DFT results

Crystal & Space group & System & Functional & Result \\
\hline
N4 Si3 & - & lattice N atom given an initial recoil energy, β-Si3N4 structure, on a threefold axis, bonded to 3 Si, 182-atom cell at 0 K, kicked along [-0.81 1 -0.19 -0.42], 18° from pointing at a bonded neighbour, on a line that passes 0.6 Å from the Si atom 1.6 Å ahead, one trajectory after a recoil of 32.6 eV & r²SCAN molecular dynamics & distance of the struck atom from its site (at 26.92 fs) 2.20 Å; distance of the struck atom from its site (at 38.41 fs) 2.79 Å; distance of the struck atom from its site (at 57.92 fs) 3.31 Å; distance of the struck atom from its site (at 87.71 fs) 3.20 Å; distance of the struck atom from its site (at 130.21 fs) 2.80 Å; distance of the struck atom from its site (at 197.01 fs) 3.36 Å \\
Si & Fd-3m & recoiling Si atom, bonded to 4 Si, 144-atom cell at 0 K, kicked along [-1 0.19 0], 47° from pointing at a bonded neighbour, on a line that passes 1.5 Å from the Si atom 4.3 Å ahead, one trajectory after a recoil of 22.6 eV & r²SCAN molecular dynamics & distance of the struck atom from its site (at 3.64 fs) 0.45 Å; distance of the struck atom from its site (at 5.51 fs) 0.67 Å; distance of the struck atom from its site (at 7.46 fs) 0.89 Å; distance of the struck atom from its site (at 11.63 fs) 1.34 Å; distance of the struck atom from its site (at 17.2 fs) 1.89 Å; distance of the struck atom from its site (at 25.25 fs) 2.67 Å \\